Relaxed structures from a DFT study of these cases:
- a Ga vacancy with added 3 H near the interface of Al2O3 on GaN(0001)
- a Ga vacancy near the interface of Al2O3 on GaN(0001)

They can include metastable forms and reference structures, such as a clean host or a free molecule. Learned potentials proposed many of the starting structures, and made any amorphous part.

A periodic cell (Al52Ga74H7N75O79), relaxed in HSE06:
287
Lattice="11.4785 0 0 -0.4415 11.47 0 -0.3313 -0.3754 23.6772" pbc="T T T"
N 7.849 5.514 0.041
N 0.783 10.102 0.029
N 8.729 2.469 0.106
N 2.52 4.018 0.088
N 10.941 4.806 0.093
N 6.951 8.564 0.145
N 6.529 0.186 0.226
N 0.325 1.703 0.188
N 4.738 6.278 0.163
N 1.673 7.078 0.248
N 3.895 9.377 0.183
N 10.032 7.848 0.291
N 9.141 10.896 0.288
Ga 5.151 1.5 0.663
Ga 2.148 2.208 0.693
Ga 10.464 3.036 0.747
Ga 7.346 3.755 0.663
Ga 4.303 4.485 0.75
Ga 2.533 10.64 0.732
Ga 8.289 0.748 0.842
Ga 1.205 5.258 0.785
Ga 9.569 6.016 0.789
Ga 6.544 6.762 0.766
Ga 3.469 7.583 0.809
Ga 0.33 8.371 0.825
Ga 5.661 9.842 0.814
Ga 10.955 11.352 0.787
Ga 8.672 9.09 0.881
N 5.177 1.466 2.656
N 2.103 2.227 2.664
N 10.49 3.001 2.707
N 7.386 3.752 2.671
N 4.298 4.511 2.714
N 1.216 5.287 2.734
N 9.605 6.039 2.745
N 6.519 6.807 2.728
N 3.427 7.58 2.747
N 2.533 10.644 2.702
N 10.942 11.398 2.733
N 8.274 0.717 2.77
N 0.345 8.354 2.759
N 8.712 9.108 2.802
N 5.643 9.876 2.752
Ga 3.424 0.964 3.321
Ga 0.341 1.728 3.334
Ga 5.632 3.239 3.324
Ga 3.865 9.372 3.349
Ga 6.496 0.207 3.355
Ga 8.718 2.51 3.357
Ga 2.536 4.003 3.351
Ga 10.932 4.776 3.379
Ga 7.835 5.523 3.351
Ga 4.753 6.294 3.352
Ga 1.66 7.068 3.39
Ga 10.054 7.825 3.388
Ga 6.948 8.587 3.397
Ga 0.785 10.131 3.389
Ga 9.161 10.903 3.374
N 6.503 0.207 5.311
N 3.419 0.974 5.285
N 0.336 1.733 5.295
N 8.731 2.496 5.321
N 5.635 3.249 5.292
N 2.528 4.012 5.317
N 10.935 4.78 5.337
N 7.844 5.543 5.307
N 4.75 6.312 5.309
N 1.654 7.075 5.336
N 10.062 7.841 5.334
N 6.959 8.61 5.341
N 3.869 9.373 5.301
N 0.778 10.143 5.338
N 9.16 10.906 5.323
Ga 11.368 -0.047 5.916
Ga 8.273 0.708 5.945
Ga 5.177 1.476 5.939
Ga 7.399 3.767 5.94
Ga 4.304 4.524 5.917
Ga 6.522 6.817 5.939
Ga 3.419 7.588 5.942
Ga 5.631 9.89 5.944
Ga 2.552 10.657 5.9
Ga 2.091 2.23 5.955
Ga 10.499 2.998 5.966
Ga 1.215 5.299 5.987
Ga 9.608 6.062 5.963
Ga 0.341 8.36 6.044
Ga 8.742 9.113 5.962
N 11.295 0.007 7.876
N 8.26 0.702 7.907
N 5.155 1.475 7.899
N 2.082 2.22 7.931
N 10.509 2.981 7.935
N 7.4 3.765 7.896
N 4.303 4.529 7.869
N 9.595 6.053 7.914
N 6.528 6.834 7.887
N 3.42 7.592 7.896
N 8.757 9.116 7.916
N 5.639 9.902 7.898
N 2.639 10.673 7.857
N 1.215 5.285 7.963
N 0.347 8.364 7.951
H 1.741 10.266 8.112
H -0.03 10.695 8.144
Ga 6.49 0.223 8.547
Ga 8.725 2.483 8.522
Ga 5.626 3.262 8.494
Ga 2.557 4.011 8.533
Ga 7.84 5.559 8.54
Ga 4.756 6.32 8.477
Ga 6.981 8.63 8.5
Ga 3.895 9.354 8.529
Ga 3.406 0.976 8.582
Ga 0.339 1.716 8.625
Ga 10.897 4.79 8.566
Ga 1.634 7.128 8.562
Ga 10.114 7.839 8.568
Ga 9.131 10.899 8.565
H 0.78 9.839 9.732
N 5.619 3.275 10.436
N 4.775 6.343 10.405
N 6.985 8.691 10.435
N 6.461 0.267 10.514
N 8.728 2.474 10.461
N 2.594 3.99 10.506
N 10.865 4.77 10.548
N 7.8 5.552 10.503
N 10.06 7.769 10.54
N 3.846 9.393 10.471
N 9.206 10.91 10.514
N 3.374 0.952 10.551
N 0.33 1.655 10.627
N 1.687 7.046 10.568
N 0.792 10.008 10.739
Ga 7.392 3.746 11.027
Ga 1.214 5.235 10.999
Ga 5.127 1.549 11.127
Ga 10.455 2.964 11.13
Ga 4.369 4.59 11.067
Ga 6.508 6.893 11.059
Ga 3.476 7.599 11.083
Ga 8.771 9.124 11.081
Ga 5.628 9.927 11.066
Ga 8.268 0.698 11.16
Ga 2.085 2.249 11.201
Ga 2.563 10.628 11.222
Ga -0.105 -0.165 11.322
Ga 9.512 6.043 11.269
Ga 0.311 8.197 11.3
H 8.295 0.656 12.699
O 1.137 5.026 12.834
O 6.599 7.42 12.815
O 4.732 2.076 12.944
O 7.333 3.395 12.858
O 4.779 4.822 12.918
O 3.875 7.52 12.883
O 9.086 9.006 12.912
O 5.326 9.966 12.884
O 1.879 2.464 13.112
O 10.401 3.014 13.052
O 8.992 6.164 13.114
O -0.251 10.78 13.117
O 2.586 10.887 13.091
O 0.238 7.9 13.187
Al 8.157 7.709 13.658
Al 5.692 3.428 13.753
Al 0.509 3.595 13.796
Al 5.322 8.35 13.813
Al 8.744 2.913 13.89
Al 4.004 6.095 13.925
Al 0.84 6.399 13.919
Al 4.168 10.792 13.979
Al 3.33 2.198 14.111
Al 10.571 9.243 14.076
Al 1.127 11.22 14.33
O 8.673 1.329 14.729
O -0.377 5.41 14.723
O 2.418 6.211 14.771
O 5.526 0.481 14.946
Al 9.325 5.77 14.914
O 6.973 8.62 14.858
O 4.158 3.553 14.979
O 5.109 6.851 15.033
O 4.246 9.362 15.002
O 9.593 7.668 15.096
O 3.08 0.763 15.163
O 0.426 0.864 15.187
O 6.704 2.975 15.203
O 9.015 4.023 15.184
O 0.731 9.704 15.245
O 9.466 10.26 15.223
Al 10.154 0.513 15.376
O 0.85 3.415 15.528
Al 7.037 1.147 15.56
O 7.519 5.919 15.653
Al 8.001 9.608 15.95
Al 6.513 7.309 16.127
Al 7.498 4.209 16.311
Al 4.5 0.829 16.494
Al -0.123 4.807 16.452
Al 2.358 6.412 16.542
O 7.262 11.072 16.525
Al 0.542 1.996 16.68
Al 4.349 3.919 16.718
Al 4.025 9.098 16.691
O 10.293 1.364 16.89
O 9.744 5.763 16.937
O 2.51 8.165 16.852
Al 0.979 9.169 16.895
O 0.739 6.212 16.977
Al 9.639 7.541 17.027
O 7.981 8.241 17.09
O 6.15 1.403 17.159
O 3.818 2.336 17.289
O 5.309 8.015 17.346
O 5.927 4.483 17.356
O 3.269 5.18 17.413
O 10.793 8.849 17.418
O 3.949 10.73 17.429
O -0.212 3.481 17.676
O 8.487 3.777 17.794
Al 7.161 0.352 18.051
O 1.488 1.397 18.118
Al 9.607 2.458 18.075
O 1.554 9.877 18.477
Al 9.079 5.32 18.679
O 8.484 1.173 18.768
Al 3.273 2.321 18.966
O 9.716 7.188 18.977
Al 5.06 7.665 19.069
Al 10.265 9.281 19.095
Al 1.505 -0.011 19.215
Al 5.888 4.631 19.18
O 5.892 10.785 19.217
O 2.099 3.669 19.348
O 8.669 10.091 19.346
Al 4.072 10.651 19.341
O -0.649 10.995 19.3
Al 2.921 5.299 19.371
O 4.642 6.003 19.425
O 3.731 8.81 19.39
Al 0.268 3.44 19.462
O 1.677 6.638 19.474
O 3.381 0.606 19.593
O 10.543 2.14 19.608
O 10.644 4.923 19.61
Al 1.928 8.443 19.644
Al 9.835 0.467 19.694
O 4.784 3.283 19.667
O 7.527 5.205 19.691
Al -0.194 6.649 19.813
O 6.479 8.098 19.94
Al 7.095 9.688 19.863
O 0.105 8.499 20.067
O 1.564 -0.269 21.132
O 6.709 2.091 21.35
O 0.538 3.611 21.349
O 3.043 5.124 21.301
O 3.963 10.62 21.307
O 9.275 0.606 21.422
Al 5.224 2.953 21.549
O 5.798 4.777 21.535
O 2.027 8.667 21.459
O 3.397 2.286 21.552
O 8.932 3.86 21.595
Al 7.591 5.135 21.635
O 10.804 6.363 21.579
O 7.223 9.755 21.631
Al 3.155 0.46 21.665
O 8.015 6.926 21.721
O 4.812 7.648 21.737
O 10.017 9.271 21.74
Al 0.46 9.6 21.753
Al 8.327 2.134 21.892
Al 2.234 3.643 21.88
Al 10.587 4.548 21.855
Al 6.619 8.067 21.884
Al 4.469 5.898 21.975
Al 3.649 9.01 22.007
Al 9.621 7.537 22.143
Al 8.742 10.468 22.149
H -0.025 1.31 22.846
H 6.235 -0.216 22.884
H 1.328 6.729 22.908
N 3.083 0.522 23.646
N 5.248 2.881 23.653

A periodic cell (Al52Ga74H7N75O79), relaxed in HSE06:
287
Lattice="11.4785 0 0 -0.4415 11.47 0 -0.3313 -0.3754 23.6772" pbc="T T T"
N 7.861 5.504 0.042
N 0.792 10.094 0.036
N 8.74 2.464 0.113
N 2.524 4.013 0.073
N 10.953 4.792 0.124
N 6.961 8.558 0.149
N 6.538 0.178 0.228
N 0.334 1.695 0.193
N 4.747 6.271 0.169
N 3.903 9.369 0.185
N 1.682 7.068 0.251
N 10.045 7.837 0.287
N 9.154 10.894 0.28
Ga 5.16 1.49 0.668
Ga 2.156 2.203 0.695
Ga 7.354 3.746 0.674
Ga 4.308 4.475 0.75
Ga 2.544 10.633 0.739
Ga 8.298 0.738 0.846
Ga 10.473 3.018 0.77
Ga 1.224 5.25 0.802
Ga 9.576 6.011 0.804
Ga 6.554 6.756 0.772
Ga 3.478 7.577 0.817
Ga 0.341 8.362 0.832
Ga 5.669 9.834 0.821
Ga 10.965 11.344 0.795
Ga 8.684 9.086 0.88
N 5.187 1.453 2.657
N 2.112 2.216 2.664
N 10.5 2.986 2.719
N 7.396 3.74 2.674
N 4.306 4.498 2.712
N 1.227 5.274 2.743
N 6.53 6.794 2.73
N 2.543 10.631 2.704
N 10.952 11.384 2.737
N 8.285 0.703 2.771
N 9.614 6.026 2.752
N 3.436 7.567 2.751
N 0.355 8.34 2.763
N 8.724 9.095 2.8
N 5.653 9.862 2.755
Ga 3.433 0.951 3.326
Ga 0.353 1.713 3.344
Ga 5.641 3.226 3.33
Ga 6.506 0.193 3.361
Ga 8.726 2.495 3.367
Ga 2.546 3.989 3.361
Ga 10.942 4.763 3.391
Ga 7.844 5.509 3.362
Ga 4.762 6.28 3.357
Ga 1.67 7.056 3.401
Ga 10.064 7.814 3.398
Ga 6.96 8.573 3.402
Ga 3.876 9.359 3.356
Ga 0.795 10.117 3.396
Ga 9.171 10.889 3.382
N 6.514 0.188 5.311
N 3.428 0.955 5.283
N 0.347 1.714 5.3
N 8.741 2.478 5.324
N 5.646 3.232 5.291
N 2.538 3.993 5.321
N 10.944 4.763 5.344
N 7.854 5.525 5.313
N 4.761 6.294 5.311
N 1.665 7.057 5.342
N 10.071 7.822 5.34
N 6.971 8.59 5.343
N 3.879 9.354 5.304
N 0.788 10.124 5.341
N 9.171 10.887 5.326
Ga 11.378 -0.067 5.924
Ga 5.187 1.457 5.941
Ga 7.409 3.748 5.949
Ga 4.314 4.505 5.924
Ga 6.532 6.798 5.949
Ga 2.563 10.639 5.904
Ga 8.284 0.69 5.952
Ga 2.102 2.21 5.965
Ga 10.509 2.979 5.976
Ga 1.226 5.28 5.997
Ga 9.617 6.043 5.976
Ga 3.43 7.569 5.951
Ga 8.752 9.094 5.972
Ga 5.642 9.87 5.95
Ga 0.351 8.341 6.055
N 11.306 -0.019 7.879
N 8.275 0.681 7.907
N 5.167 1.451 7.892
N 2.093 2.195 7.933
N 10.519 2.956 7.94
N 7.412 3.743 7.899
N 4.311 4.506 7.869
N 9.604 6.03 7.925
N 6.538 6.81 7.895
N 3.43 7.568 7.902
N 8.766 9.091 7.923
N 5.65 9.878 7.9
N 2.65 10.649 7.854
N 1.224 5.261 7.968
N 0.356 8.339 7.959
H 1.752 10.245 8.115
H -0.019 10.67 8.15
Ga 6.503 0.203 8.547
Ga 8.735 2.46 8.534
Ga 5.635 3.236 8.498
Ga 2.567 3.985 8.541
Ga 4.765 6.293 8.487
Ga 6.99 8.605 8.51
Ga 3.905 9.332 8.535
Ga 3.421 0.949 8.588
Ga 0.351 1.689 8.635
Ga 10.907 4.762 8.574
Ga 7.848 5.533 8.555
Ga 1.643 7.104 8.572
Ga 10.124 7.816 8.58
Ga 9.141 10.875 8.573
H 0.795 9.793 9.747
N 5.628 3.247 10.426
N 4.782 6.312 10.413
N 6.993 8.661 10.445
N 6.485 0.242 10.496
N 3.392 0.911 10.539
N 8.738 2.45 10.471
N 2.6 3.961 10.507
N 7.808 5.524 10.52
N 3.855 9.367 10.474
N 9.218 10.877 10.519
N 0.343 1.621 10.628
N 10.875 4.735 10.555
N 1.696 7.016 10.578
N 10.07 7.739 10.553
N 0.804 9.967 10.753
Ga 7.387 3.712 11.047
Ga 1.225 5.203 11.005
Ga 10.469 2.925 11.14
Ga 4.375 4.549 11.07
Ga 6.512 6.865 11.069
Ga 3.487 7.575 11.083
Ga 8.78 9.096 11.091
Ga 5.639 9.915 11.057
Ga 8.277 0.67 11.163
Ga 5.149 1.516 11.161
Ga 2.121 2.205 11.21
Ga 2.571 10.605 11.237
Ga 9.526 6.009 11.268
Ga 0.321 8.159 11.324
Ga -0.533 11.272 11.323
H 8.322 0.625 12.703
O 1.087 5.019 12.842
O 6.595 7.393 12.831
O 4.8 1.924 12.933
O 7.31 3.362 12.87
O 4.759 4.766 12.921
O 3.894 7.507 12.884
O 9.087 8.967 12.926
O 5.332 9.994 12.872
O 1.832 2.445 13.049
O 10.386 2.994 13.08
O 9.034 6.135 13.139
O -0.254 10.724 13.119
O 2.565 10.838 13.112
O 0.223 7.834 13.213
Al 5.596 3.294 13.743
Al 8.152 7.677 13.664
Al 0.499 3.579 13.79
Al 5.305 8.381 13.804
Al 8.714 2.9 13.887
Al 4.038 6.072 13.911
Al 4.176 10.888 13.944
Al 0.839 6.353 13.963
Al 10.57 9.209 14.091
Al 1.129 11.144 14.329
Al 2.826 2.397 14.54
O 8.647 1.327 14.75
O -0.298 5.22 14.836
O 2.441 6.186 14.758
Al 9.332 5.737 14.918
O 6.972 8.622 14.851
O 5.523 0.474 15.015
O 4.118 3.571 15.006
O 4.266 9.418 14.976
O 5.09 6.862 15.055
O 9.632 7.626 15.111
O 3.03 0.75 15.237
O 0.413 0.785 15.196
O 6.651 2.975 15.222
O 8.961 4.021 15.179
O 0.705 9.628 15.245
O 9.442 10.252 15.229
Al 10.14 0.509 15.375
O 1.346 3.143 15.358
Al 7.017 1.173 15.589
O 7.525 5.943 15.672
Al 7.961 9.639 15.941
Al 6.502 7.325 16.123
Al 7.455 4.221 16.29
Al 4.491 0.843 16.505
Al 2.43 6.492 16.503
Al 0.619 1.982 16.646
Al -0.158 5.075 16.638
O 7.249 11.092 16.551
Al 4.338 3.951 16.733
Al 4.072 9.159 16.663
O 10.316 1.467 16.836
O 2.591 8.216 16.841
O 0.747 6.518 16.865
Al 0.97 9.076 16.893
O 9.731 5.826 16.965
Al 9.607 7.609 17.027
O 7.962 8.279 17.086
O 6.144 1.435 17.203
O 3.81 2.363 17.302
O 5.915 4.512 17.373
O 3.223 5.211 17.414
O 5.325 8.052 17.351
O 10.76 8.895 17.443
O 0.009 3.57 17.514
O 3.974 10.752 17.462
O 8.5 3.824 17.774
Al 9.542 2.458 18.033
Al 7.139 0.359 18.072
O 1.49 1.399 18.132
O 1.543 9.849 18.473
Al 9.058 5.359 18.701
O 8.487 1.178 18.754
Al 3.304 2.327 18.994
O 9.688 7.216 19.004
Al 5.064 7.682 19.067
Al 10.268 9.31 19.121
Al 1.525 -0.023 19.206
Al 5.888 4.642 19.2
O 5.901 10.793 19.25
O -0.639 11.024 19.315
Al 0.306 3.469 19.384
O 2.134 3.68 19.364
Al 2.924 5.324 19.376
O 4.643 6.015 19.416
O 3.737 8.814 19.424
O 8.678 10.122 19.366
Al 4.083 10.652 19.36
O 10.548 2.204 19.501
O 10.703 4.961 19.45
O 1.663 6.645 19.451
O 3.387 0.602 19.6
Al 9.853 0.504 19.683
O 4.808 3.279 19.681
O 7.531 5.205 19.708
Al 1.933 8.448 19.653
Al -0.207 6.667 19.818
O 6.486 8.103 19.943
Al 7.107 9.691 19.872
O 0.104 8.501 20.083
O 1.576 -0.282 21.135
O 0.53 3.628 21.311
O 3.043 5.143 21.302
O 3.969 10.623 21.322
O 9.312 0.634 21.413
O 6.73 2.104 21.352
O 3.398 2.287 21.544
O 5.802 4.782 21.536
O 2.031 8.652 21.47
Al 5.238 2.952 21.564
O 8.959 3.863 21.587
O 10.774 6.319 21.556
O 7.237 9.76 21.639
Al 3.158 0.457 21.675
Al 7.599 5.134 21.655
O 8.015 6.924 21.726
O 4.823 7.646 21.744
O 10.023 9.266 21.742
Al 0.471 9.596 21.767
Al 8.342 2.141 21.906
Al 2.231 3.649 21.859
Al 10.604 4.523 21.919
Al 6.626 8.071 21.891
Al 4.474 5.901 21.987
Al 3.656 9.006 22.008
Al 9.623 7.529 22.141
Al 8.761 10.48 22.139
H 6.243 -0.228 22.887
H -0.023 1.3 22.851
H 1.346 6.718 22.911
N 3.09 0.518 23.649
N 5.257 2.873 23.651
